DFT results

amorphous phase of In-Ga-Zn-O with 4:1:1 cation stoichiometry, O atom (neighbours In at 2.03 Å (which has 4 O), Zn at 2.07 Å (5 O), In at 2.08 Å (5 O); 2.81 Å from the defect) at an O vacancy (charge 0; the missing O was bonded to 4 In; nearest metals In at 2.0 Å, In at 2.1 Å, In at 2.5 Å, In at 2.7 Å and Ga at 3.4 Å) by r2SCAN with a full core hole (remark: such values missed their lab check; a learned potential made the glass) -> shift of the onset of the O K-edge absorption (relative to the same atom without the defect) -0.52 eV, shift of the centroid of the O K-edge absorption (relative to the same atom without the defect) -0.05 eV
amorphous InGaZnO4 of low density (5.53 g/cm³), O atom (neighbours Zn at 1.88 Å (which has 3 O), Zn at 1.93 Å (4 O), In at 2.01 Å (4 O); 3.39 Å from the defect) at an O vacancy (charge +2; the missing O was bonded to 2 In and 1 Zn; nearest metals Zn at 2.8 Å, In at 2.9 Å, Zn at 3.2 Å, In at 3.3 Å and Ga at 3.6 Å) by r2SCAN with a full core hole (remark: such values missed their lab check; a learned potential made the glass) -> shift of the onset of the O K-edge absorption (relative to the same atom without the defect) -0.14 eV, shift of the centroid of the O K-edge absorption (relative to the same atom without the defect) -0.08 eV
amorphous In-Ga oxide (In:Ga = 1:2), O atom (neighbours Ga at 1.91 Å (which has 4 O), Ga at 1.95 Å (4 O), In at 2.15 Å (5 O); 1.7 Å from the defect) at an O vacancy (charge +2; the missing O was bonded to 1 In and 2 Ga; nearest metals Ga at 1.8 Å, In at 2.1 Å, Ga at 2.6 Å, Ga at 3.2 Å and In at 3.3 Å) by r2SCAN with half a core hole (remark: such values missed their lab check; a learned potential made the glass; includes a lasting rearrangement of the glass) -> shift of the onset of the O K-edge absorption (relative to the same atom without the defect) 0.00 eV, shift of the centroid of the O K-edge absorption (relative to the same atom without the defect) 0.18 eV
amorphous phase of In-Ga-Zn-O with 1:4:1 cation stoichiometry, O atom (of a hydroxyl; neighbours Ga at 1.84 Å (which has 5 O), Zn at 1.93 Å (4 O); H at 0.993 Å; 0.99 Å from the defect) at interstitial H (charge +1; as a hydroxyl; nearest metals Zn at 2.5 Å, Ga at 2.5 Å, Ga at 2.6 Å, Zn at 2.6 Å and Ga at 2.7 Å) by LAK with a full core hole on r2SCAN geometries (remark: such values missed their lab check; a learned potential made the glass) -> shift of the onset of the O K-edge absorption (relative to the same atom without the defect) 1.89 eV, shift of the centroid of the O K-edge absorption (relative to the same atom without the defect) 1.47 eV
amorphous Ga-Zn oxide (Ga:Zn = 1:1), O atom (of a hydroxyl; neighbours Ga at 1.85 Å (which has 4 O), Zn at 1.97 Å (4 O); H at 0.984 Å; 0.98 Å from the defect) at interstitial H (charge +1; as a hydroxyl; nearest metals Ga at 2.4 Å, Zn at 2.5 Å, Ga at 2.6 Å, Zn at 3.1 Å and Zn at 3.1 Å) by r2SCAN with a full core hole (remark: such values missed their lab check; a learned potential made the glass; includes a lasting rearrangement of the glass) -> shift of the onset of the O K-edge absorption (relative to the same atom without the defect) 1.14 eV, shift of the centroid of the O K-edge absorption (relative to the same atom without the defect) 0.94 eV
amorphous phase of In-Ga-Zn-O with 2:3:1 cation stoichiometry, O atom (neighbours Ga at 1.83 Å (which has 4 O), Ga at 1.91 Å (5 O), Zn at 1.91 Å (4 O); 1.79 Å from the defect) at an O vacancy (charge +2; the missing O was bonded to 1 In, 1 Ga and 1 Zn; nearest metals Zn at 1.7 Å, Ga at 1.9 Å, In at 2.3 Å, Ga at 3.5 Å and Ga at 3.8 Å) by r2SCAN with a full core hole (remark: such values missed their lab check; a learned potential made the glass) -> shift of the onset of the O K-edge absorption (relative to the same atom without the defect) 0.67 eV, shift of the centroid of the O K-edge absorption (relative to the same atom without the defect) 0.18 eV
amorphous In-Zn oxide (In:Zn = 1:2), O atom (of a hydroxyl; neighbours Zn at 1.99 Å (which has 4 O), Zn at 2.00 Å (4 O), Zn at 2.15 Å (4 O); H at 0.987 Å; 0.99 Å from the defect) at interstitial H (charge +1; as a hydroxyl; nearest metals Zn at 2.3 Å, Zn at 2.5 Å, Zn at 2.5 Å, In at 2.6 Å and Zn at 2.7 Å) by r2SCAN with a full core hole (remark: such values missed their lab check; a learned potential made the glass) -> shift of the onset of the O K-edge absorption (relative to the same atom without the defect) 2.05 eV, shift of the centroid of the O K-edge absorption (relative to the same atom without the defect) 1.11 eV
non-crystalline In-Zn oxide of metal composition In:Zn = 2:1, O atom (of a hydroxyl; neighbours Zn at 1.99 Å (which has 4 O), In at 2.30 Å (6 O), In at 2.46 Å (6 O); H at 0.983 Å; 0.98 Å from the defect) at interstitial H (charge +1; as a hydroxyl; nearest metals Zn at 2.4 Å, Zn at 2.6 Å, In at 2.7 Å, In at 2.9 Å and In at 2.9 Å) by r2SCAN with half a core hole (remark: such values missed their lab check; a learned potential made the glass) -> shift of the onset of the O K-edge absorption (relative to the same atom without the defect) 2.33 eV, shift of the centroid of the O K-edge absorption (relative to the same atom without the defect) 1.41 eV